Computed values

[DFT-PBEsol] CuZrSiAs (space group P4/nmm), Ta_Zr center, 1 out of 8: substitution energy E_sub = 1.6 eV
[DFT-PBEsol] (10-10)-oriented hcp silver surface (space group P63/mmc), 7.5-Å-thick slab: surface energy γ = 1.0 J/m² [expt.: Ag (Fm-3m): mean surface energy = 1.086 J/m²]
[HSE06@PBE] (110)-oriented zincblende zinc selenide surface (space group F-43m), 18.3-Å-thick slab: calculated electronic band gap = 2.4 eV [expt.: bulk ZnSe (zincblende, F-43m): band gap = 2.7 eV (298 K)]
[DFT-PBEsol] IrReHf2 (space group Fm-3m), neutral Ir_Re center, supercell of 32 atoms (remark: doubtful): DOS near EF (about ±0.4 eV) = 0.356 states/eV per atom
[DFT-PBEsol] (110)-oriented NbTi2N3 surface (space group I4/mmm), 4.3-Å-thick slab: mean NN distance = 2.084 Å, film thickness measured between the outermost atomic centers = 2.398 Å, minimum atomic pair distance r_min = 2.051 Å
[DFT (LDA)] Mo4S3Te2Se3 (space group Pm) (remark: doubtful): conduction-band effective mass = 0.53 m_e
[DFT-PBE] (10-10)-oriented Bi2NiPd surface (space group P-3m1), 14.7-Å-thick slab: WF = 4.2 eV
[DFT-PBEsol] Zn4MgO5 (space group I4/mmm): ΔEf = -1.6 eV atom⁻¹
[rSCAN] Cr2Si2Te5S, sheet (remark: doubtful): VBM depth below vacuum = 5.5 eV
[optB88-vdW] CuSe2 (copper diselenide) (space group Pnnm), (100)-oriented surface, 12.4-Å-thick slab (remark: doubtful: it includes the strain energy of another functional's geometry): surface energy γ = 0.6 J/m²
[DFT-r2SCAN] ZrHfGe2S2 (space group P4mm), Br_S center (next to 4 Hf and 1 Zr), 1 out of 8: DOS near EF (about ±0.4 eV) = 0.221 states/eV per atom
[SevenNet-l3i5 (machine-learned potential)] HfMgAs2 (space group I-42d): compression modulus = 55 GPa
[DFT (LDA)] (010)-oriented MnP-type zirconium monotelluride surface, 7.5-Å-thick slab: surface energy γ = 1.2 J/m²
[DFT-PBEsol] (100)-oriented InAu3 surface (space group Pmmn), 9.4-Å-thick slab: mean NN distance = 2.902 Å, film thickness measured between the outermost atomic centers = 7.508 Å, minimum atomic pair distance r_min = 2.887 Å
[DFT-PBEsol] Zr2Ni (space group I4/mcm), (101) surface, 6.0 Å film: DOS near EF (about ±0.2 eV) = 1.204 states/eV per atom
[r²SCAN+rVV10] (11-20)-oriented Ta2BP surface (space group R-3m), 8.3-Å-thick slab: surface energy γ = 2.9 J/m²
[DFT-PBEsol] TaSiC2 (space group P3m1), neutral Si vacancy (site 2 of 3), 36-atom cell, from the pure elements: defect formation energy = 6.1 eV
[PBE+D3(BJ)] PbSnMg2O4 (space group I4mm): ΔEf = -1.8 eV atom⁻¹
[DFT-PBEsol] HfTiC2 (space group Pmmn), (010) surface, 6.8 Å film: DOS near EF (about ±0.2 eV) = 0.180 states/eV per atom
[DFT-PBEsol] GaIn3O6 (space group R3): low-frequency dielectric constant = 14
[DFT-PBE] Sn2Hf4SiGeO16 (space group Pmmm): conduction-band effective mass = 0.35 m_e
[DFT-r2SCAN] zincblende SiGe: length of lattice vector a = 5.543 Å, D_calc = 3.927 g/cm³, mean NN distance = 2.400 Å, mean Si–neighbor distance (4 nearest neighbors) = 2.400 Å
[DFT-PBE] (010)-oriented ZnCdF4 surface (space group Cmmm), 14.0-Å-thick slab: calculated electronic band gap = 2.7 eV
[PET-OMat-S (machine-learned potential)] MoWSTe3 (space group P3m1), Ta_Mo center, 1 out of 4 (remark: doubtful: it includes the strain energy of another functional's geometry): substitution energy E_sub = -0.8 eV